Relaxed structures from a DFT study of CH3 adsorbed on Rh(211) precovered with 7.5 CH3 per nm²

They can include metastable forms and reference structures, such as a clean host or a free molecule. Learned potentials proposed many of the starting structures, and made any amorphous part.

A slab (C9H27Rh72), relaxed in rev-vdW-DF2 with the first 36 atoms held:
108
Lattice="10.4379 0 0 -2.0876 10.227 0 0 0 25" pbc="T T F"
Rh 9.394 0.852 6
Rh 7.307 2.557 6
Rh 5.219 4.261 6
Rh 3.131 5.966 6
Rh 1.044 7.67 6
Rh -1.044 9.375 6
Rh 3.479 0 6.778
Rh 1.392 1.704 6.778
Rh -0.696 3.409 6.778
Rh 7.654 5.114 6.778
Rh 5.567 6.818 6.778
Rh 3.479 8.523 6.778
Rh 5.915 0.852 7.556
Rh 3.827 2.557 7.556
Rh 1.74 4.261 7.556
Rh -0.348 5.966 7.556
Rh 8.002 7.67 7.556
Rh 5.915 9.375 7.556
Rh 0 0 8.334
Rh 8.35 1.704 8.334
Rh 6.263 3.409 8.334
Rh 4.175 5.114 8.334
Rh 2.088 6.818 8.334
Rh 0 8.523 8.334
Rh 2.436 0.852 9.112
Rh 0.348 2.557 9.112
Rh 8.698 4.261 9.112
Rh 6.611 5.966 9.112
Rh 4.523 7.67 9.112
Rh 2.436 9.375 9.112
Rh 6.959 0 9.89
Rh 4.871 1.704 9.89
Rh 2.783 3.409 9.89
Rh 0.696 5.114 9.89
Rh -1.392 6.818 9.89
Rh 6.959 8.523 9.89
Rh 9.386 0.84 10.646
Rh 5.215 4.255 10.646
Rh -1.046 9.368 10.64
Rh 7.291 2.547 10.653
Rh 3.115 5.954 10.665
Rh 1.034 7.653 10.669
Rh 1.383 1.692 11.423
Rh 9.727 3.399 11.403
Rh 7.638 5.093 11.442
Rh 5.556 6.791 11.415
Rh 3.461 8.504 11.398
Rh 1.368 10.21 11.425
Rh 5.926 0.859 12.199
Rh 3.83 2.554 12.193
Rh 1.742 4.272 12.197
Rh -0.355 5.975 12.197
Rh 7.992 7.675 12.182
Rh 5.921 9.386 12.185
Rh 8.351 1.71 12.977
Rh 6.239 3.402 13.014
Rh 4.165 5.101 13.015
Rh -0.019 8.514 13.015
Rh -2.084 10.22 12.99
Rh 2.091 6.825 13.148
Rh 0.363 2.525 13.67
Rh 8.656 4.271 13.724
Rh 4.537 7.668 13.666
Rh 2.44 9.408 13.683
Rh 2.423 0.828 13.836
Rh 6.571 5.955 13.823
Rh 6.935 8.536 14.437
Rh 4.88 1.704 14.457
Rh 2.735 3.364 14.484
Rh 0.596 5.041 14.499
Rh 8.991 6.841 14.474
Rh 4.795 10.129 14.581
C 2.031 6.761 15.254
H 3.059 6.602 15.618
H 1.633 7.725 15.609
H 8.62 3.739 15.676
H 9.995 0.199 15.829
C 2.191 0.324 15.849
C -0.695 3.852 15.782
H 8.323 0.716 15.877
H 5.058 5.486 15.939
C 6.097 5.831 15.852
H 1.435 5.996 15.881
H -0.275 9.523 15.896
C 6.885 10.027 15.907
H -0.316 2.835 15.996
C 5.717 2.374 16.222
H 1.476 1.022 16.308
H 6.813 2.301 16.252
H 6.778 5.1 16.309
H 3.152 0.4 16.378
H 5.41 3.414 16.358
H 6.211 6.8 16.364
H 2.906 9.377 16.422
C 4.003 9.373 16.377
C 2.734 3.611 16.541
C -1.307 7.2 16.507
H 4.37 8.351 16.549
H -0.579 4.476 16.682
H 3.331 4.501 16.795
H -0.247 7.278 16.792
H 8.609 8.119 16.802
H 1.712 3.726 16.924
H 6.712 9.511 16.864
H 5.27 1.728 16.995
H 3.191 2.716 16.981
H 8.663 6.337 17.005
H 4.401 10.048 17.147

A slab (C9H27Rh72), relaxed in rev-vdW-DF2 with the first 36 atoms held:
108
Lattice="10.4379 0 0 -2.0876 10.227 0 0 0 25" pbc="T T F"
Rh 9.394 0.852 6
Rh 7.307 2.557 6
Rh 5.219 4.261 6
Rh 3.131 5.966 6
Rh 1.044 7.67 6
Rh -1.044 9.375 6
Rh 3.479 0 6.778
Rh 1.392 1.704 6.778
Rh -0.696 3.409 6.778
Rh 7.654 5.114 6.778
Rh 5.567 6.818 6.778
Rh 3.479 8.523 6.778
Rh 5.915 0.852 7.556
Rh 3.827 2.557 7.556
Rh 1.74 4.261 7.556
Rh -0.348 5.966 7.556
Rh 8.002 7.67 7.556
Rh 5.915 9.375 7.556
Rh 0 0 8.334
Rh 8.35 1.704 8.334
Rh 6.263 3.409 8.334
Rh 4.175 5.114 8.334
Rh 2.088 6.818 8.334
Rh 0 8.523 8.334
Rh 2.436 0.852 9.112
Rh 0.348 2.557 9.112
Rh 8.698 4.261 9.112
Rh 6.611 5.966 9.112
Rh 4.523 7.67 9.112
Rh 2.436 9.375 9.112
Rh 6.959 0 9.89
Rh 4.871 1.704 9.89
Rh 2.783 3.409 9.89
Rh 0.696 5.114 9.89
Rh -1.392 6.818 9.89
Rh 6.959 8.523 9.89
Rh 9.392 0.843 10.649
Rh 7.298 2.549 10.647
Rh 1.034 7.665 10.645
Rh -1.037 9.373 10.642
Rh 5.22 4.257 10.656
Rh 3.123 5.949 10.65
Rh 1.383 1.684 11.429
Rh 9.726 3.401 11.42
Rh 7.629 5.091 11.445
Rh 3.465 8.5 11.415
Rh 1.383 10.216 11.437
Rh 5.552 6.793 11.45
Rh 5.923 0.847 12.19
Rh 3.827 2.553 12.197
Rh 1.745 4.264 12.188
Rh -0.376 5.972 12.204
Rh 7.987 7.664 12.199
Rh 5.929 9.364 12.187
Rh 8.361 1.702 12.98
Rh 6.252 3.388 13.024
Rh 4.157 5.086 13.018
Rh 2.069 6.799 12.997
Rh 0.006 8.525 12.988
Rh -2.078 10.213 13.007
Rh 0.357 2.552 13.692
Rh 4.502 7.641 13.728
Rh 2.457 9.352 13.738
Rh 2.441 0.826 13.814
Rh 8.705 4.205 13.813
Rh 6.543 5.928 13.817
Rh 7.003 0.044 14.426
Rh 0.669 5.147 14.447
Rh 9.008 6.79 14.426
Rh 4.892 1.678 14.481
Rh 2.729 3.37 14.499
Rh 7.01 8.534 14.566
C 3.349 8.548 15.568
H 5.09 4.671 15.676
C 5.856 5.455 15.735
H 3.716 7.503 15.719
H -0.268 9.314 15.716
C 2.092 0.147 15.759
C 8.703 3.555 15.804
H 8.038 0.765 15.882
H 2.285 8.519 15.871
H 9.486 2.804 16.003
H 7.713 3.113 15.966
C 6.578 10.048 16.009
H 9.667 0.262 16.12
H 1.267 0.74 16.178
C 1.003 6.133 16.237
H 5.432 6.349 16.212
H 6.723 5.099 16.306
H 8.7 6.756 16.311
H 0.654 7.174 16.263
C 8.046 7.698 16.255
H 3.887 9.21 16.268
H 2.994 0.282 16.369
H 2.086 6.099 16.415
C 5.368 1.867 16.491
H 8.853 4.415 16.473
C 2.446 3.342 16.553
H 6.42 1.672 16.733
H 5.117 2.89 16.801
H 1.383 3.425 16.817
H 7.175 7.378 16.844
H 8.6 8.489 16.775
H 2.846 2.397 16.931
H 6.258 9.562 16.942
H 4.735 1.14 17.025
H 3.005 4.194 16.97
H 0.473 5.535 16.996

A slab (C9H27Rh72), relaxed in rev-vdW-DF2 with the first 36 atoms held:
108
Lattice="10.4379 0 0 -2.0876 10.227 0 0 0 25" pbc="T T F"
Rh 9.394 0.852 6
Rh 7.307 2.557 6
Rh 5.219 4.261 6
Rh 3.131 5.966 6
Rh 1.044 7.67 6
Rh -1.044 9.375 6
Rh 3.479 0 6.778
Rh 1.392 1.704 6.778
Rh -0.696 3.409 6.778
Rh 7.654 5.114 6.778
Rh 5.567 6.818 6.778
Rh 3.479 8.523 6.778
Rh 5.915 0.852 7.556
Rh 3.827 2.557 7.556
Rh 1.74 4.261 7.556
Rh -0.348 5.966 7.556
Rh 8.002 7.67 7.556
Rh 5.915 9.375 7.556
Rh 0 0 8.334
Rh 8.35 1.704 8.334
Rh 6.263 3.409 8.334
Rh 4.175 5.114 8.334
Rh 2.088 6.818 8.334
Rh 0 8.523 8.334
Rh 2.436 0.852 9.112
Rh 0.348 2.557 9.112
Rh 8.698 4.261 9.112
Rh 6.611 5.966 9.112
Rh 4.523 7.67 9.112
Rh 2.436 9.375 9.112
Rh 6.959 0 9.89
Rh 4.871 1.704 9.89
Rh 2.783 3.409 9.89
Rh 0.696 5.114 9.89
Rh -1.392 6.818 9.89
Rh 6.959 8.523 9.89
Rh 9.396 0.845 10.644
Rh 7.296 2.55 10.639
Rh -1.042 9.378 10.641
Rh 5.214 4.258 10.658
Rh 3.127 5.954 10.653
Rh 1.038 7.662 10.652
Rh 9.726 3.401 11.417
Rh 7.621 5.097 11.44
Rh 5.553 6.787 11.446
Rh 3.474 8.49 11.418
Rh 1.382 10.22 11.423
Rh 1.373 1.692 11.461
Rh 5.931 0.842 12.189
Rh 3.826 2.557 12.201
Rh 1.749 4.266 12.192
Rh -0.375 5.979 12.203
Rh 7.977 7.665 12.195
Rh 5.918 9.347 12.188
Rh 8.358 1.69 12.954
Rh 6.251 3.384 13.012
Rh 4.162 5.096 13.029
Rh 2.084 6.815 13.02
Rh 0.001 8.532 12.987
Rh 8.351 10.203 13.011
Rh 0.338 2.55 13.738
Rh 2.438 9.361 13.682
Rh 2.439 0.828 13.828
Rh 8.714 4.21 13.767
Rh 6.579 5.898 13.814
Rh 4.495 7.659 13.802
Rh 6.989 0.02 14.407
Rh 9.01 6.806 14.417
Rh 4.884 1.638 14.472
Rh 2.74 3.394 14.499
Rh 0.689 5.206 14.454
Rh 6.987 8.544 14.58
H -0.41 2.438 15.643
C 9.206 3.211 15.566
H 5.441 4.372 15.692
C 6.186 5.176 15.738
H -0.126 9.285 15.747
C 2.145 0.139 15.779
H 8.281 2.668 15.802
C 3.869 7.552 15.79
H 3.67 6.487 15.958
H 2.953 8.135 15.984
H 7.707 0.52 16.084
C 6.419 9.927 16.101
H 1.269 0.661 16.193
H 7.113 4.801 16.191
H 0.734 7.296 16.215
C 8.048 7.71 16.248
H 9.43 0.275 16.265
H 9.43 3.964 16.335
H 5.79 6.02 16.311
C 0.862 6.207 16.269
H 8.71 6.773 16.287
H 3.035 0.351 16.387
H 4.673 7.905 16.448
C 5.449 1.766 16.466
H 6.426 2.251 16.596
C 2.452 3.415 16.551
H 1.88 5.976 16.6
H 1.425 3.675 16.836
H 8.607 8.507 16.755
H 5.454 0.765 16.926
H 2.688 2.413 16.925
H 4.68 2.391 16.936
H 7.201 7.372 16.86
H 3.153 4.16 16.963
H 0.136 5.773 16.976
H 6.167 9.333 16.991

A slab (C9H27Rh72), relaxed in rev-vdW-DF2 with the first 36 atoms held:
108
Lattice="10.4379 0 0 -2.0876 10.227 0 0 0 25" pbc="T T F"
Rh 9.394 0.852 6
Rh 7.307 2.557 6
Rh 5.219 4.261 6
Rh 3.131 5.966 6
Rh 1.044 7.67 6
Rh -1.044 9.375 6
Rh 3.479 0 6.778
Rh 1.392 1.704 6.778
Rh -0.696 3.409 6.778
Rh 7.654 5.114 6.778
Rh 5.567 6.818 6.778
Rh 3.479 8.523 6.778
Rh 5.915 0.852 7.556
Rh 3.827 2.557 7.556
Rh 1.74 4.261 7.556
Rh -0.348 5.966 7.556
Rh 8.002 7.67 7.556
Rh 5.915 9.375 7.556
Rh 0 0 8.334
Rh 8.35 1.704 8.334
Rh 6.263 3.409 8.334
Rh 4.175 5.114 8.334
Rh 2.088 6.818 8.334
Rh 0 8.523 8.334
Rh 2.436 0.852 9.112
Rh 0.348 2.557 9.112
Rh 8.698 4.261 9.112
Rh 6.611 5.966 9.112
Rh 4.523 7.67 9.112
Rh 2.436 9.375 9.112
Rh 6.959 0 9.89
Rh 4.871 1.704 9.89
Rh 2.783 3.409 9.89
Rh 0.696 5.114 9.89
Rh -1.392 6.818 9.89
Rh 6.959 8.523 9.89
Rh 9.385 0.844 10.644
Rh 7.297 2.56 10.649
Rh 5.224 4.262 10.649
Rh 3.122 5.957 10.655
Rh 1.032 7.662 10.655
Rh -1.043 9.367 10.65
Rh 1.385 1.677 11.422
Rh 9.719 3.405 11.422
Rh 5.558 6.804 11.418
Rh 3.445 8.512 11.42
Rh 1.37 10.205 11.442
Rh 7.636 5.095 11.454
Rh 5.9 0.85 12.205
Rh 3.835 2.53 12.193
Rh 1.761 4.257 12.194
Rh -0.349 5.972 12.195
Rh 8.002 7.664 12.184
Rh 5.904 9.384 12.188
Rh 8.349 1.718 12.98
Rh 6.256 3.402 13.015
Rh 4.186 5.116 12.994
Rh 2.079 6.813 13.034
Rh -0.018 8.503 13.03
Rh 8.328 10.21 12.995
Rh 0.33 2.545 13.669
Rh 4.498 7.67 13.669
Rh 2.355 0.805 13.812
Rh 8.726 4.248 13.832
Rh 6.582 5.968 13.815
Rh 2.415 9.352 13.802
Rh 6.959 0.017 14.44
Rh 2.767 3.373 14.406
Rh 0.742 5.09 14.462
Rh 9.005 6.814 14.485
Rh 6.877 8.517 14.458
Rh 4.855 1.729 14.575
H -1.333 9.864 15.636
C 1.51 0.433 15.693
C 8.968 3.697 15.847
H 5.756 4.51 15.833
C 5.976 5.58 15.78
C 2.341 8.815 15.815
H 7.439 1.249 15.893
H 9.059 2.605 15.936
H 5.069 6.152 16.032
H 1.341 8.395 15.957
H 1.046 1.344 16.103
C 6.375 1.609 16.051
H 3.099 8.053 16.056
C 3.8 2.567 16.25
H 6.549 2.678 16.227
H 2.818 5.59 16.17
H 2.344 0.11 16.33
H 2.733 2.983 16.278
H 8.054 4.053 16.341
H -0.604 4.162 16.342
C 1.726 5.503 16.252
C 6.185 8.976 16.382
H 6.793 5.848 16.463
C -1.217 7.199 16.503
H 2.482 9.696 16.453
H 1.302 6.462 16.569
H 5.136 9.273 16.569
H -0.35 7.852 16.668
H 3.669 1.648 16.839
H 4.429 3.287 16.788
H 6.302 7.985 16.847
H 6.862 9.713 16.839
H 8.329 7.68 16.918
H 5.981 1.127 16.957
H 1.463 4.716 16.976
H -1.059 6.221 16.982

A slab (C9H27Rh72), relaxed in rev-vdW-DF2 with the first 36 atoms held:
108
Lattice="10.4379 0 0 -2.0876 10.227 0 0 0 25" pbc="T T F"
Rh 9.394 0.852 6
Rh 7.307 2.557 6
Rh 5.219 4.261 6
Rh 3.131 5.966 6
Rh 1.044 7.67 6
Rh -1.044 9.375 6
Rh 3.479 0 6.778
Rh 1.392 1.704 6.778
Rh -0.696 3.409 6.778
Rh 7.654 5.114 6.778
Rh 5.567 6.818 6.778
Rh 3.479 8.523 6.778
Rh 5.915 0.852 7.556
Rh 3.827 2.557 7.556
Rh 1.74 4.261 7.556
Rh -0.348 5.966 7.556
Rh 8.002 7.67 7.556
Rh 5.915 9.375 7.556
Rh 0 0 8.334
Rh 8.35 1.704 8.334
Rh 6.263 3.409 8.334
Rh 4.175 5.114 8.334
Rh 2.088 6.818 8.334
Rh 0 8.523 8.334
Rh 2.436 0.852 9.112
Rh 0.348 2.557 9.112
Rh 8.698 4.261 9.112
Rh 6.611 5.966 9.112
Rh 4.523 7.67 9.112
Rh 2.436 9.375 9.112
Rh 6.959 0 9.89
Rh 4.871 1.704 9.89
Rh 2.783 3.409 9.89
Rh 0.696 5.114 9.89
Rh -1.392 6.818 9.89
Rh 6.959 8.523 9.89
Rh 7.3 2.553 10.646
Rh 1.042 7.672 10.647
Rh 9.384 0.838 10.655
Rh 5.212 4.256 10.664
Rh 3.126 5.957 10.656
Rh -1.044 9.363 10.655
Rh 1.385 1.676 11.417
Rh 9.729 3.389 11.413
Rh 7.644 5.086 11.43
Rh 5.556 6.8 11.399
Rh 3.455 8.519 11.423
Rh 1.374 10.204 11.442
Rh 5.907 0.86 12.191
Rh 3.815 2.548 12.217
Rh 1.749 4.268 12.185
Rh -0.344 5.966 12.179
Rh 8.012 7.655 12.195
Rh 5.916 9.378 12.182
Rh 8.338 1.696 13.026
Rh 6.263 3.371 13.009
Rh 2.087 6.824 13
Rh -0.007 8.501 13.023
Rh 8.338 10.21 12.994
Rh 4.197 5.13 13.133
Rh 0.311 2.524 13.667
Rh 6.644 5.966 13.729
Rh 4.528 7.705 13.686
Rh 2.373 0.815 13.819
Rh 8.699 4.234 13.809
Rh 2.438 9.351 13.834
Rh 2.724 3.353 14.431
Rh 0.704 5.046 14.443
Rh 4.805 1.655 14.492
Rh -1.343 6.783 14.461
Rh 6.948 8.469 14.488
Rh 4.891 10.224 14.451
C 4.807 5.457 15.148
H 5.891 5.426 15.485
H 4.409 4.525 15.599
C 1.525 0.659 15.733
H 4.339 6.323 15.653
H -1.197 9.99 15.744
C 8.341 3.892 15.834
H 2.366 7.613 15.847
C 2.405 8.711 15.828
H 7.301 3.551 15.916
H 0.903 1.529 16.011
C 7.791 0.624 16.24
H 8.89 0.626 16.236
H 9.024 3.103 16.179
C 1.626 4.427 16.233
C -0.599 7.183 16.349
H 1.495 9.127 16.276
H 2.357 0.566 16.445
H 7.412 1.628 16.434
H 2.293 3.53 16.404
H 8.488 4.799 16.433
H 3.289 9.062 16.38
C 4.806 1.984 16.537
H 0.455 6.914 16.477
C 6.705 7.907 16.477
H -0.724 8.258 16.53
H 2.14 5.293 16.675
H 7.051 6.89 16.696
H 5.641 7.995 16.741
H 5.489 2.81 16.793
H 0.711 4.173 16.796
H 3.803 2.201 16.927
H 5.167 1.046 16.98
H -1.225 6.605 17.044
H 7.302 8.634 17.048
H 5.322 10.139 16.988
